Calculated properties

With r2SCAN + Boltzmann transport with a constant mean free path, we obtain for LuGa3 in Pm-3m (r2SCAN-optimized geometry) (remark: this method missed its lab check) an apparent carrier density from the size of the mean Hall coefficient at 295 K of 18.9 ×10²² cm⁻³ and a Hall mobility at 295 K per nm of mean free path of 0.362 cm²/(V s).

With CCSD(T)//PBE0-D3(BJ), we obtain for the gas-phase reaction CH2CCCCH2 → CH2CCCCH + H a reaction enthalpy at 298 K of 337.7 kJ/mol.

With r2SCAN, we obtain for germanium and titanium co-doped tetragonal-phase Hf0.5Zr0.5O2 (P42/nmc), at 6.25% and 6.25% of cation sites, respectively (cell and ions relaxed to zero stress, single Hf14Zr14Ge2Ti2O64 SQS cell) (remark: not checked against measurements; the tetragonal cell is distorted, and is tetragonal only on average; the cell is held, and may deform if free) a mean optical permittivity of 4.92.

Calculations on the RuF + F channel of gas-phase RuF2 dissociation with PBE0-D3(BJ)//ωB97X-D3(BJ) (remark: not checked against measurements) yield a bond dissociation energy at 0 K of 5.15 eV.

Calculations on MoO2Cl2 adsorbed on a full inhibitor layer of ethanol (bound by EtOH → C2H5O* + ½ H2; 5.7 per nm²), less one molecule per cell, on clean (0001) facet of Ru (simulation cell cross-section 1.57 nm²) with transition-state theory on rev-vdW-DF2//r2SCAN+rVV10 (remark: not checked against measurements; it binds more strongly between the inhibitors; the adsorbed precursor is ionized, so this holds only at about one per cell; with estimated vibrations) yield a Arrhenius activation energy of molecular desorption (400 °C) of 0.45 eV, a log10 of the rate constant of molecular desorption in s⁻¹ (250 °C) of 12.0 and a log10 of the rate constant of molecular desorption in s⁻¹ (400 °C) of 13.0.

Calculations on the gas-phase dissociation PH2(iPr) → PH(iPr) + H with r2SCAN-D4//ωB97X-D3(BJ) (remark: not checked against measurements) yield a bond dissociation energy at 0 K of 3.30 eV.

Calculations on a loss peak (mostly the symmetric N-H stretch of weakly hydrogen-bonded NH2 bonded to Si) in the infrared difference spectrum (after less before, reacting groups only, field normal to the surface, 20 cm-1 line width) of the step N-H* + SiMe3(NMe2) → N-SiMe3* + HNMe2 on (101) facet of SiO2 (α-cristobalite) terminated by NH2 at an areal density of 4.9 nm⁻² (supercell cross-section 1.6 nm²) with r2SCAN+rVV10 (remark: such values missed their lab check in r2SCAN+rVV10; one of several forms of this termination; the product may have lower forms) yield a harmonic wavenumber of 3460 cm-1.

Calculations on the solution reaction HF + Ge(OH)3(NHGe(OH)3) → Ge(OH)3(NH2) + GeF(OH)3 (solvent: water) (1 M undissociated species in pure water, implicit solvent only) with DLPNO-CCSD(T)/CBS//B3LYP-D4 plus ωB97M-V/SMD solvation (remark: checked against only a few measurements; the continuum hydrates HF too weakly) yield a Gibbs energy of reaction at 25 °C of -39.2 kJ/mol.

With rev-vdW-DF2//PBE0-D3(BJ), we obtain for the gas-phase reaction CH3CH(CH3)CH(CH3)CH3 → CH3CH(CH3)CHCH3 + CH3 (remark: not checked against measurements) a reaction enthalpy at 298 K of 351.9 kJ/mol.

With PW6B95-D3(BJ)//ωB97X-D3(BJ), we obtain for the gas-phase proton-transfer reaction MoOCl4 + HI → MoOCl3I + HCl (remark: the same calculation in ωB97M-V missed its lab check on transition metals' reaction enthalpies) a reaction enthalpy at 298 K of -5.0 kJ/mol.

Calculations on β′-molybdic oxide with rev-vdW-DF2 yield a highest phonon frequency, without LO-TO splitting of 1005 cm-1, a zero-point energy of 0.074 eV/atom and a vibrational entropy at 298 K per mole of formula units of 75.2 J/(mol K).

Calculations on P on Se's site next to a vacancy of Se in 2H-WSe2 in P63/mmc (2H polytype, at the measured lattice, charge -1) with r2SCAN (remark: such values missed their lab check, which had only other elements) yield an initial-state Se 3d binding-energy shift from the perfect crystal (one atom 5.5 Å from the defect's centre) of -0.38 eV.

With r2SCAN+rVV10, we obtain for a freestanding (010)-oriented antipolar Pbca ZrO2 thin film with a thickness of 6 cation layers (+3% biaxially strained bare slab, indexed to a 10.1 × 5.3 × 5.1 Å cell) (remark: this method missed its lab check; it may have no barrier to the lower form; only metastable) a change from the bulk in the spacing between cation layers 1 and 2 (counted from the surface, mean of both faces) of -1.3 %, a change from the bulk in the spacing between cation layers 2 and 3 (counted from the surface, mean of both faces) of 3.4 % and a change from the bulk in the spacing between cation layers 3 and 4 (counted from the surface, mean of both faces) of -0.4 %.

With r2SCAN with spin–orbit coupling, we obtain for W2CoB2 in Immm (remark: not checked against measurements) an electron-phonon coupling constant λ of 0.341, a transport electron-phonon coupling constant λ_tr (along a) of 0.371, a transport electron-phonon coupling constant λ_tr (along b) of 0.391, a transport electron-phonon coupling constant λ_tr (along c) of 0.382 and a logarithmic average phonon energy ω_log of 29.1 meV.

With r2SCAN on r2SCAN+rVV10 geometries, we obtain for the reaction Si-CH3 + H2O → Si-OH + CH4 of one molecule with one Si-CH3 bond in porous organosilicate glass (SiCOH) with two methyl groups to three Si (modelled as Si27C18O45H54) (at one 1.84 Å bond picked for a low transition state, with the attacked Si bonded to 3 O and 1 C, and the leaving C to 3 H and 1 Si at angles of 110°, 111° and 111° to the bond) (remark: not checked against measurements; the glass is a bond-switching model; includes a lasting rearrangement of the glass) an energy of the molecule beside the bond before it reacts (relative to the free gas and the empty glass) of -0.25 eV.

With r2SCAN+rVV10, we obtain for a free-standing HfO2 slab (parent phase: polar orthorhombic Pca21, orientation: (010), cation layers: 6) (top and bottom surfaces each with 1 adsorbed HF per 26 Å² cell, polar direction c) (remark: not checked against measurements; sensitive to the arrangement of H; the k-mesh can miss a band edge) an electron affinity (from the bulk band edge, mean of both faces) of 3.29 eV.

Calculations on a threefold-coordinated C atom on a top-layer Si site (three C neighbors, one dangling bond) near the polar 4H-SiC/SiO2 interface in model 4 (0.9 Å into the 4H-SiC from interface 1, the Si face, (0001), of 4H-SiC against SiO2, total charge 0, reaction: among the atoms of C• + NH3, a step that breaks Si-N and forms C-N) with RPBE (remark: one path at one site in one model; a more direct path may be much lower; not checked against measurements) yield an energy of the transition state relative to the neutral dangling bond alone and NH3 in the gas of 1.55 eV.

Calculations on CH3NCH2 adsorbed on Si-terminated hexagonal MoSi2(10-11) with detailed balance with unit sticking on optB88-vdW//rev-vdW-DF2 (remark: the same calculation in rev-vdW-DF2 missed its lab check on binding energies) yield a log10 of the desorption rate constant in s⁻¹ (200 °C) of -1.9, a log10 of the desorption rate constant in s⁻¹ (300 °C) of 1.6 and a log10 of the desorption rate constant in s⁻¹ (400 °C) of 4.1.

Calculations on the reaction Al(MeCp)(CH3)* → Al(MeCp)* + CH3* on Al/Sc-terminated Al3Sc(111) with RPBE//rev-vdW-DF2 (remark: this method puts whole depositions too far uphill) yield a reaction energy (each species adsorbed separately) of -0.45 eV.

Calculations on the gas-phase reaction ReBr2 → ReBr + Br with ωB97M(2)//PBE0-D3(BJ) (remark: a ground state's spin is unsure) yield a bond dissociation enthalpy at 298 K of 405.3 kJ/mol.

Calculations on the etch step *WF2 + *F → WF3(g) (the W is an adatom, and takes F from the terrace) on W(110) with 0.9 F per nm² on its terrace (1.13 nm² cell) with r2SCAN+rVV10 yield a zero-point correction to the activation barrier of 0.00 eV.

With r2SCAN+rVV10, we obtain for the reaction GeCl2(g) + H* → GeHCl2* (insertion in a surface bond) at a surface Si atom on H-covered Si(110) (1.25 nm² cell) (remark: not checked against measurements) an adsorption energy before reaction (negative if bound) of -0.52 eV and a reaction energy (from the separated reactants to the product) of -0.94 eV.

With HSE06, we obtain for tetragonal (P42/nmc) ZrO2 with Y on 6.25% of the cation sites, Ga on 6.25% of the cation sites and compensating vacancies on 3.12% of the O sites (stress-free, one quasi-random Zr28Y2Ga2O62 cell) (remark: not checked against measurements) a shortest edge of the pseudocubic cell of 5.083 Å, a middle edge of the pseudocubic cell of 5.122 Å and a longest edge of the pseudocubic cell of 5.125 Å.

With rev-vdW-DF2, we obtain for GaCl3 adsorbed on bare cubic TaN(100), distorted (coverage 0.65 per nm², intact) (remark: the same calculation in r2SCAN+rVV10 missed its lab check; partly dissociated, with a bond stretched by over 18%; the thin slab distorts; counts from the monomer, though the vapour can be largely dimers; the surface is metastable, as it has a lower form; at best metastable, as a reacted form is lower in r2SCAN+rVV10) an adsorption energy (negative if bound) of -4.01 eV.

With HSE06 on r2SCAN geometries, we obtain for an O atom (bonded to 3 Zn; 3.72 Å from the defect) at interstitial H (charge -1; as a hydroxyl; nearest metals Zn at 2.4 Å, Zn at 2.4 Å, In at 2.5 Å, In at 2.6 Å and Zn at 3.4 Å) in amorphous In-Zn oxide (In:Zn = 1:3) (remark: such values missed their lab check; a learned potential made the glass; it may ionize in a larger cell; metals trap two of the electrons, and in HSE06 such forms are almost never as stable as charge +1; the sign means little, as η is near 1) a quadrupole coupling C_Q of ¹⁷O of 3.34 MHz.

With PBE0-D3(BJ)//ωB97X-D3(BJ), we obtain for the gas-phase ion-pair dissociation e⁻ + BF2(OH) → BF(OH)⁺ + F⁻ + e⁻ (remark: not checked against measurements) a thermochemical threshold energy at 0 K of 11.55 eV.

With r2SCAN, we obtain for an In atom (bonded to 5 O; 3.30 Å from the defect) at interstitial H (charge +1; as a hydroxyl; nearest metals Ga at 2.5 Å, In at 2.7 Å, In at 3.0 Å, In at 3.3 Å and Zn at 3.5 Å) in amorphous multicomponent oxide with In, Ga and Zn cations in a mole ratio of 2:1:1 (remark: not checked against measurements; a learned potential made the glass; without the cell's charged background, about 0.2 eV higher per unit of positive charge; with the core hole its sign may differ) an initial-state In 1s binding-energy shift (relative to its element's mean in the defect-free film) of 0.17 eV and an initial-state In 1s binding-energy shift (relative to the same atom without the defect) of 0.01 eV.

With ωB97M-V//ωB97X-D3(BJ), we obtain for gaseous RuOBr3⁺ (triplet, cation of: tribromooxoruthenium) (remark: the singlet is spin-contaminated, so the true gap is probably about twice this) an electronic energy of the singlet relative to the triplet of 0.20 eV.

With LAK ΔSCF on r2SCAN geometries, we obtain for an O atom (neighbours Zn at 2.07 Å (which has 5 O), In at 2.10 Å (4 O), In at 2.21 Å (5 O), In at 2.22 Å (5 O); 3.75 Å from the defect) at interstitial H (charge -1; as H on metal; nearest metals In at 1.9 Å, In at 1.9 Å, Zn at 2.8 Å, Zn at 2.9 Å and In at 3.1 Å) in non-crystalline In-Zn oxide of metal composition In:Zn = 5:1 (remark: not checked against measurements; a learned potential made the glass; usually not the lowest form at this charge; includes a lasting rearrangement of the glass; without the cell's charged background, about 0.2 eV higher per unit of positive charge) a core-level O 1s binding-energy shift (relative to its element's mean in the defect-free film) of -0.26 eV.

Calculations on a free-standing (011) film of 8 cation layers cut from non-polar orthorhombic (Pbcn) Hf0.5Zr0.5O2 (indexed on a 4.9 × 5.7 × 5.2 Å cell, Hf and Zr in alternate planes, bare) with one-shot HSE06 on r2SCAN+rVV10 orbitals and geometries (remark: not checked against measurements; the k-mesh can miss a band edge) yield an ionisation energy (face with the higher vacuum level) of 8.16 eV, an ionisation energy (face with the lower vacuum level) of 7.88 eV, an electron affinity (face with the higher vacuum level) of 2.49 eV, an electron affinity (face with the lower vacuum level) of 2.21 eV and a calculated band gap (counting any surface states) of 5.67 eV.

Calculations on the reaction Si-C + H2 → Si-H + H-C of one molecule with one Si-C bond in hydrogenated amorphous silicon carbide (SiC:H) with 42% H (modelled as Si40C44H60) (at one 1.88 Å bond picked as typical, with the attacked Si bonded to 1 H and 3 C, and the leaving C to 2 H and 2 Si at angles of 108°, 111° and 112° to the bond) with r2SCAN+rVV10 (remark: the glass is a bond-switching model; other bonds change too) yield a zero-point correction to the transition-state energy (relative to the free gas and the empty glass) of 0.10 eV.

Calculations on the reaction NH2(g) + H* → NH3(g) (abstraction by a radical) at a surface Si atom on 4H-SiC(0001) covered by adsorbed hydrogen (slab area 0.98 nm² per cell) with r2SCAN+rVV10 (remark: charges from the smooth valence density) yield a Bader charge of the reacting Si atom at the transition state of 2.63 e, a Bader charge of the reacting H atom at the transition state of -0.49 e and a Bader charge of the reacting N atom at the transition state of -0.88 e.